wurtzite-phase ZnS, stress-free, single domain by hybrid DFT (HSE06) (remark: not checked against measurements) → stiffness coefficient C11 123 GPa, stiffness coefficient C12 56 GPa, stiffness coefficient C13 43 GPa, stiffness coefficient C33 143 GPa, stiffness coefficient C44 29 GPa
H interstitial in amorphous In-Zn-O (In:Zn = 1:2), 156-atom sample no. 1, Fermi level at the conduction band minimum, against ½H2 by HISS (remark: a learned potential made the glass; not checked against measurements; includes a lasting rearrangement of the glass) → lowest formation energy over all sites for a hydroxyl next to two trapped electrons at charge -1 0.37 eV
CH3CH(CH)NCHCNC(CH2)CH2 on Ni(111) by r²SCAN+rVV10//rev-vdW-DF2 (remark: the same calculation in rev-vdW-DF2 missed its lab check; its magnetic state may differ from rev-vdW-DF2's) → formation energy (gas-phase references: CH4, NH3, H2) 9.29 eV
gas-phase reaction SiH3(iPr) → SiH2 + C3H8 by ωB97M-V//PBE0-D3(BJ) (remark: this method missed its lab check) → Δ‡H at 298 K (one step) 284.3 kJ mol⁻¹, single-step barrier height in Gibbs free energy at 298 K and 1 bar 283 kJ mol⁻¹, single-step barrier height in Gibbs free energy at 500 K and 1 bar 282 kJ mol⁻¹, single-step barrier height in Gibbs free energy at 700 K and 1 bar 282 kJ mol⁻¹
GaInO4Zn (R3m, no. 160), substitutional Mg impurity at the In site, in the growth that favours it most, with chemical potentials relative to the elements of -4.85 eV for Mg and -2.98 eV for In by r²SCAN with HSE06 band edges (remark: not checked against measurements) → defect formation energy at the valence band maximum (q = +1) 2.13 eV, defect formation energy at the valence band maximum (q = -1) 2.77 eV, formation energy for EF in the middle of the band gap 1.26 eV
SbOCl⁻(g) → SbO(g) + Cl⁻(g) by ωB97M-V//ωB97X-D3(BJ) (remark: not checked against measurements) → dissociation energy (T = 0 K) 1.78 eV
H adatom on Rh(111) already carrying 3.0 I atoms/nm², 1.01 nm² cell by r²SCAN+rVV10//rev-vdW-DF2 (remark: the same calculation in rev-vdW-DF2 missed its lab check on clean surfaces; the slab's lower magnetic state isn't used) → energy of formation from H2(g) -0.59 eV, change in adsorption energy relative to the clean surface (positive = weaker binding) 0.04 eV
Al3Sc (Pm-3m), Zr on Sc's site at the superlattice intrinsic stacking fault on (111), with a shift of 1/3[-1-12] by RPBE on r²SCAN geometries (remark: not checked against measurements) → ΔE_seg (site adjacent to the fault plane, nearest position, negative = segregation favored) 0.079 eV, segregation energy at the lowest-energy site near the fault (negative = bound) 0.017 eV